DFT results

compound & theory & remark & adatom–Ge bond length (shortest) at the most stable site [Å] & height above the topmost atom of the clean surface at the most stable adsorption site [Å] & QTAIM (Bader) charge at the minimum-energy site [e] & magnitude of the adatom's Hirshfeld magnetic moment (spin only) at the lowest-energy site [μB] \\
\hline
single Co adatom on Cu(100) with 0.25 ML Ge substituted into the top layer & r2SCAN+rVV10 & the adatom is metastable, as it's lower once it enters or rearranges the surface; the added element's arrangement is assumed & 2.35 & 1.43 & 0.16 & 2.06 \\